Compound	Case	Functional	Remark	Core-level Hf 4f7/2 binding-energy shift (relative to the substrate's own line) [eV]
hydroxylated monoclinic HfO2(-111) surface (2.3 terminal OH/nm², 2.3 bridging OH/nm²)	surface Hf atom (bonded to 6 O, and to N of the adsorbate; 1.8 Å below the adsorbate-free surface's top heavy atom) beside intact adsorbed MeNH2, coverage 0.76 per nm²	PBEsol ΔSCF on r2SCAN+rVV10 geometries	its lab check passed, but had no case like this; less sure for a transition metal in a compound	0.08